Q: What does rev-vdW-DF2 give for the reaction H2* → 2 H* on Rh(100) (remark: this method missed its lab check; it probably has a faster way to split; no saddle was found on the path)?
A: The energy barrier of the proposed pathway from the adsorbed reactant is 0.01 eV and the barrier along the proposed path, relative to the gas-phase reactant is -0.04 eV.